Task: estimate the transition-state theory on HSE06-D3(BJ)//r²SCAN+rVV10 with a ωB97M-V cluster correction result for the etch step (*O)3SiCl + HF(g) + H2O(g) → (*O)2SiClF + *OH + H2O(g) (HF breaking the Si-O back bond, with H2O as the proton's relay) on SiO2(101) surface in the α-cristobalite phase with a silanol number of 4.9 OH/nm² (single silanols) (computational cell spanning 1.63 nm² in the surface plane) (remark: r2SCAN+rVV10 missed its lab check on barriers; a higher saddle may lie on the way; a lower path may exist).
Answer: log10 of the rate constant in s⁻¹ for passage from the adsorbed state through the TS at 25 °C -15.4, log10 of the rate constant in s⁻¹ for passage from the adsorbed state through the TS at 250 °C -3.8 and log10 of the rate constant in s⁻¹ for passage from the adsorbed state through the TS at 600 °C 2.4

Task: estimate the HSE06 hybrid DFT result for Ir on Al's site in zinc-blende AlAs [F-43m].
Answer: nearest-neighbor Ir-As distance (charge state +2) 2.38 Å, displacement of Ir from the lattice site in charge state +2 0.05 Å, nearest-neighbor Ir-As distance (charge state 0) 2.39 Å, displacement of Ir from the lattice site in charge state 0 0.23 Å, nearest-neighbor Ir-As distance (charge state -1) 2.43 Å and displacement of Ir from the lattice site in charge state -1 0.02 Å

Task: estimate the transition-state theory with Eckart tunneling on ωB97M-V//ωB97X-D3(BJ) result for the gas-phase reaction Al(CH3CH(CH3)O)(CH3)2 + SiH3OH → Al(CH3CH(CH3)O)(OSiH3)(CH3) + CH4 (second reactant: a molecular model of a lone silanol, in its smallest model; surface modeled: silica) (remark: not checked against measurements; overstated, as the saddle lies below the reactants).
Answer: decadic logarithm of the fraction of reactive collisions in the infinite-pressure limit at 100 °C -4.3, decadic logarithm of the fraction of reactive collisions in the infinite-pressure limit at 200 °C -4.8, decadic logarithm of the fraction of reactive collisions in the infinite-pressure limit at 300 °C -5.1 and decadic logarithm of the fraction of reactive collisions in the infinite-pressure limit at 400 °C -5.3

Task: estimate the harmonic transition-state theory on rev-vdW-DF2 result for the reaction Al(Me-amd)* → Al* + Me-amd* on Al-terminated θ-CuAl2(001) precovered with 10.9 Al per nm² (1.46 nm² cell, Me-amd: N,N'-dimethylacetamidinate) (remark: this method missed its lab check on clean surfaces' barriers; an adsorbed state may be short-lived; the saddle has no imaginary mode on a rigid slab; the surface itself rearranges).
Answer: log10 of the backward rate constant in site⁻¹ s⁻¹ at 300 °C and unit coverages 6.9

Q: What does HISS give for a near-interface Si dangling bond with three C back-bonds at Al2O3/4H-SiC(0001) (0.9 Å into the 4H-SiC from interface 1, the Si face, (0001), of 4H-SiC against Al2O3, total charge +1, reaction: among the atoms of Si-H + H in a bond of the channel, a step that breaks C-H, Si-H and Al-O and forms O-H) (remark: one path at one site in one model; a more direct path may be much lower; an end point may not be fully relaxed; more than one step, with one saddle converged; not checked against measurements)?
A: The energy of the transition state relative to the neutral dangling bond alone, H2 in the gas and a hole at the valence edge of 4H-SiC is -1.37 eV.

Q: What does r2SCAN meta-GGA give for Mg substituting for Si in 4H-carborundum (at the k site of Si, total magnetic moment 1 μ_B for q = -1 and 0 μ_B for q = -2) (remark: from an extrapolated curve; such barriers missed their lab check, and real ones can be far lower)?
A: The E_b,p (classical, CC diagram, q = -2 before capture) is 0.87 eV.

Q: What does RPBE//rev-vdW-DF2 give for Si2H6/Mo(111) (remark: the same calculation in rev-vdW-DF2 missed its lab check; some starts fell apart, so it may be short-lived)?
A: The binding energy to the surface (negative if bound) is -1.05 eV and the ΔE_form (ref. SiH4(g) and H2(g)) is -0.93 eV.

Task: estimate the r²SCAN+rVV10 result for a full inhibitor layer of aniline (bound by aniline + OH* → C6H6N* + H2O) on a-TiO2 with an OH site density of 4.1 sites/nm² (in-plane cell area 1.46 nm², areal density of 2.7 molecules/nm²) (remark: one patch of a glass that a learned potential made; the full layer is unfavourable at 200 °C and 100 Pa).
Answer: diameter of the largest gap after removing the most weakly bound molecule 6.5 Å, θ_vdW 0.73, largest opening diameter 3.9 Å and average elevation of the molecules' outermost atoms above the surface 3.8 Å